DFT results

Task: estimate the PET-OMat-S (machine-learned potential) result for NbFePtPd (space group I-4m2) (on the lattice of VFePtPd).
Answer: frequency of the lowest Γ-point optical mode (negative values denote imaginary frequencies) 143.3 cm-1

Task: estimate the r2SCAN+SOC result for BePb2Zn2Te5 (space group R3m) (remark: doubtful: it includes the strain energy of another functional's geometry).
Answer: ΔEf -0.3 eV atom⁻¹

Task: estimate the PET-OMAD-S (machine-learned potential) result for MoV2TaC4 (space group Pmm2).
Answer: volume per atom 10 Å³ per atom

Q: What does GGA-PBEsol give for Ru5Ge (space group P-3m1)?
A: The DOS within ~0.2 eV of EF is 1.159 states/eV per atom.

Q: What does r²SCAN give for Ru3As2 (space group P-3m1) (in the unit cell of Ru3P2)?
A: The frequency of the lowest Γ-point optical mode (negative values denote imaginary frequencies) is 156.2 cm-1.

Task: estimate the PET-OMAD-S (machine-learned potential) result for MgZn5Te6 (space group P3m1).
Answer: bulk modulus 46 GPa

Q: What does PET-OMat-S (machine-learned potential) give for D022 VNi3 (space group I4/mmm) (under +2.25% shear between [100] and [001]) (remark: without LO-TO splitting)?
A: The maximum zone-center phonon frequency (no LO-TO splitting) is 269 cm-1.

Q: What does rVV10 give for GeTiS2Se2 (space group P3m1)?
A: The ΔEf is -0.7 eV atom⁻¹.